With DFT-LDA, we obtain for a neutral Pd vacancy in PdSe3Sn (C2/m) (30-atom host supercell, chemical potentials taken from the elemental phases) (remark: doubtful: it includes the strain energy of another functional's geometry) a ΔE_f of 2.20 eV.
Calculations on a neutral Sc vacancy in Fe3IrSc2 (R-3m) (24-atom host supercell, chemical potentials taken from the elemental phases) with MACE-MPA-0 (machine-learned potential) yield a ΔE_f of 3.19 eV.
Calculations on neutral Xe at an interstitial site in cesium strontium bromide (R-3) (30-atom host supercell, chemical potentials taken from the elemental phases) with DFT (PBEsol) yield a ΔE_f of 0.43 eV.
With PBEsol+D3(BJ)-ATM, we obtain for a neutral Si-on-Au antisite in NpAu2Si2 (I4/mmm) (25-atom cell, from the pure elements) (remark: doubtful: it includes the strain energy of another functional's geometry) a ΔE_f of 0.82 eV.